Simulation summary

PBEsol run on BeP2 (C2/c), (001) face, t_film = 11.2 Å finished: surface energy = 1.50 J/m2
HSE06 run on SrCaAg2 (Pmma), neutral Ag vacancy (next to 2 Ag, 6 Ca and 1 Sr), 32-atom cell, from the pure elements (remark: doubtful: it includes the strain energy of another functional's geometry) finished: formation energy = 0.76 eV
PBEsol run on GdF3 (Pnma), (100) surface, 9.8 Å film finished: surface energy = 0.95 J/m2
HISS run on CdGa5Al5O16 (Cm) finished: calculated widest gap near the Fermi level = 5.389 eV, calculated gap between filled and empty levels = 5.389 eV
GAM run on MoIrAl (Imma), (001) surface, 11.2 Å film finished: density of states within about 0.2 eV of the Fermi level = 0.632 states/eV per atom
HSE06 run on BaCu4As2 (R-3m) finished: density of states within about 0.2 eV of the Fermi level = 0.135 states/eV per atom
WC run on La5Ni5Cu2 (C2/m), Sr substituting for La (11-fold site), 1 in 15 (remark: doubtful: it includes the strain energy of another functional's geometry) finished: substitution energy = 0.82 eV
HISS+SOC run on AuIn, (001)-oriented film, approximately 13 Å thick finished: work function = 4.57 eV
PBEsol run on Sc4FeAl3 (P4/mmm), (110) face, t_film = 11.3 Å finished: mean distance to the nearest neighbour = 2.786 Å, distance between the film's outermost nuclei = 9.281 Å, shortest distance between two atoms = 2.501 Å
HSE12 run on KBr3 (P-1) finished: calculated band gap = 2.55 eV
HSE06 run on CuZn2P2O8 (P-1), (001) face, t_film = 6.1 Å finished: calculated band gap = 3.74 eV
r2SCAN+D3(BJ) run on Nb4ZnSnC2 (P-6m2) finished: calculated band gap = 0.00 eV